{"formula": "α-quartz SiO2", "sg": "P3221, #154", "case": "scandium replacing silicon, net spin 2 μB at charge +1 and 1 μB at charge 0, in a metastable form at charge +1", "xc": "HSE06", "remark": "the same atoms are lower as another defect; from an extrapolated curve; such values missed their lab check", "reorganization energy in charge state +1, from the optimized geometry of charge state 0 [eV]": 1.05, "HR factor, q = +1, starting at the q = 0 geometry": 20}
{"formula": "baddeleyite-type HfO2", "case": "calcium replacing hafnium, net spin 0 μB at charge 0 and 1 μB at charge -1, in a metastable form at charge -1", "xc": "r²SCAN", "remark": "one charge is never the lowest (negative U); from an extrapolated curve; such values missed their lab check", "reorganization energy in charge state 0, from the optimized geometry of charge state -1 [eV]": 3.58}
{"formula": "4H-SiC", "sg": "P63mc", "case": "B on C's site, on the quasi-cubic site of C, net spin 2 μB at charge +1 and 1 μB at charge 0", "xc": "HSE06", "remark": "such values missed their lab check", "reorganization energy in charge state +1, from the optimized geometry of charge state 0 [eV]": 0.28, "HR factor, q = +1, starting at the q = 0 geometry": 4.3, "effective phonon energy ħΩ in charge state +1, along the +1/0 configuration coordinate [meV]": 55, "reorganization energy in charge state 0, from the optimized geometry of charge state +1 [eV]": 0.37, "HR factor, q = 0, starting at the q = +1 geometry": 5.0, "effective phonon energy ħΩ in charge state 0, along the +1/0 configuration coordinate [meV]": 65}
{"formula": "Si-I", "case": "substitutional magnesium, net spin 2 μB at charge 0 and 1 μB at charge -1", "xc": "r²SCAN", "remark": "the spin is unsure; such values missed their lab check", "reorganization energy in charge state 0, from the optimized geometry of charge state -1 [eV]": 0.07, "HR factor, q = 0, starting at the q = -1 geometry": 3.4, "effective phonon energy ħΩ in charge state 0, along the 0/-1 configuration coordinate [meV]": 21, "reorganization energy in charge state -1, from the optimized geometry of charge state 0 [eV]": 0.06, "HR factor, q = -1, starting at the q = 0 geometry": 2.2, "effective phonon energy ħΩ in charge state -1, along the 0/-1 configuration coordinate [meV]": 25}
{"formula": "beta-Si3N4", "sg": "P63/m, #176", "case": "rhenium replacing silicon, net spin 1 μB at charge -4 and 2 μB at charge -5, in a metastable form at charge -4", "xc": "HISS", "remark": "one charge is never the lowest (negative U); a lower electronic state was found; an unsure charge correction; such values missed their lab check", "reorganization energy in charge state -4, from the optimized geometry of charge state -5 [eV]": 0.64, "HR factor, q = -4, starting at the q = -5 geometry": 11, "effective phonon energy ħΩ in charge state -4, along the -4/-5 configuration coordinate [meV]": 48, "reorganization energy in charge state -5, from the optimized geometry of charge state -4 [eV]": 0.65, "HR factor, q = -5, starting at the q = -4 geometry": 11, "effective phonon energy ħΩ in charge state -5, along the -4/-5 configuration coordinate [meV]": 48}
{"formula": "wurtzite GaN", "case": "silicon replacing nitrogen, net spin 1 μB at charge +4 and 0 μB at charge +3, in a metastable form at charge +4", "xc": "HISS", "remark": "it has rearranged away from the named sites; one charge is never the lowest (negative U); the same atoms are lower as another defect; an unsure charge correction; such values missed their lab check", "reorganization energy in charge state +4, from the optimized geometry of charge state +3 [eV]": 0.70, "HR factor, q = +4, starting at the q = +3 geometry": 21, "effective phonon energy ħΩ in charge state +4, along the +4/+3 configuration coordinate [meV]": 29, "reorganization energy in charge state +3, from the optimized geometry of charge state +4 [eV]": 0.74, "HR factor, q = +3, starting at the q = +4 geometry": 22, "effective phonon energy ħΩ in charge state +3, along the +4/+3 configuration coordinate [meV]": 30}